MACE-MPA-0 (machine-learned potential) predicts that the (110) surface of Co2PtAl3 in P4/mmm (7.9 Å film) has a surface energy of 1.58 J/m2.

DFT-r2SCAN gives a (10-10)-oriented surface of Mg3CuAl3Ge2 in P-62m, hexagonal (11.6-Å-thick slab) a surface energy of 0.84 J/m2.

DFT-PBEsol predicts that a (0 1 0)-oriented surface of BaPtBi3 in Pmn2_1, orthorhombic (13.1-Å-thick slab) has a surface energy of 0.35 J/m2.

PET-MAD-S 1.6 (machine-learned potential) gives a (1 0 0)-oriented surface of Sr2Sb in I4/mmm, tetragonal (9.9-Å-thick slab) a surface energy of 0.49 J/m2.

DFT-r2SCAN gives a (0 0 1)-oriented surface of Nb2WMo8 in C2/m, monoclinic (20.4-Å-thick slab) a surface energy of 3.32 J/m2.

DFT-HSE06 predicts that a (1 0 0)-oriented surface of Ti5WZn2 in I4/mmm, tetragonal (4.5-Å-thick slab) (remark: doubtful: it includes the strain energy of another functional's geometry) has a surface energy of 2.12 J/m2.

DFT-r2SCAN predicts that the (010) surface of La5CoAu2 in Pbam (12.4 Å film) has a surface energy of 0.81 J/m2.

PBEsol+D3(BJ) gives the (101) surface of alpha-cristobalite SiO2 in P41212 (12.3 Å film) (remark: doubtful: it includes the strain energy of another functional's geometry) a surface energy of 0.69 J/m2. Measurements on SiO2 (phase not stated) find a mean surface energy of 0.287 J/m².

DFT-PBEsol gives a (0 1 0)-oriented surface of AuAg4Al in Cmmm, orthorhombic (6.3-Å-thick slab) a surface energy of 1.21 J/m2.

DFT-HSE06 gives a (11-20)-oriented surface of Pb2CdSnTe4 in R3m, rhombohedral (8.9-Å-thick slab) a surface energy of 0.14 J/m2.

DFT-PBEsol predicts that a (1 1 0)-oriented surface of D4 silver antimony ditelluride (9.0-Å-thick slab) has a surface energy of 0.29 J/m2.

DFT-r2SCAN predicts that a (1 1 0)-oriented surface of HfRu2Ge in Fm-3m, cubic (4.4-Å-thick slab) has a surface energy of 2.05 J/m2.

r2SCAN+SOC gives a (1 0 0)-oriented surface of Pd2CuIn in I4/mmm, tetragonal (8.1-Å-thick slab) a surface energy of 1.44 J/m2.

r2SCAN+D3(BJ) gives a (10-10)-oriented surface of ScNb2B6 in P6/mmm, hexagonal (18.6-Å-thick slab) a surface energy of 4.10 J/m2.

DFT-PBEsol predicts that the (010) surface of NiCo2Se4 in C2/m (3.5 Å film) has a surface energy of 0.48 J/m2.

DFT-HSE06 predicts that a (1 0 0)-oriented surface of GaB2P3 in Imm2, orthorhombic (8.4-Å-thick slab) has a surface energy of 1.19 J/m2.